amorphous InGaZnO$_4$, O atom (bonded to 2 In and 2 Zn; 2.70 Å from the defect) at an O vacancy (charge 0; the missing O was bonded to 3 In and 1 Zn; nearest metals Zn at 1.6 Å, In at 1.6 Å, In at 2.3 Å, In at 2.5 Å and Ga at 3.6 Å); HSE06 on r2SCAN geometries (remark: such values missed their lab check; a learned potential made the glass; the sign means little, as η is near 1); NQCC C_Q for ¹⁷O -2.84 MHz
amorphous In$_2$O$_3$, O atom (bonded to 4 In; 3.82 Å from the defect) at an O vacancy (charge 0; the missing O was bonded to 3 In; nearest metals In at 1.9 Å, In at 2.4 Å, In at 3.1 Å, In at 3.7 Å and In at 3.8 Å); r²SCAN (remark: such values missed their lab check; a learned potential made the glass; the structure isn't a minimum in HSE06; it may ionize in a larger cell; includes a lasting rearrangement of the glass; the sign means little, as η is near 1); NQCC C_Q for ¹⁷O 2.68 MHz; asymmetry η$_Q$ of the quadrupole coupling tensor 0.97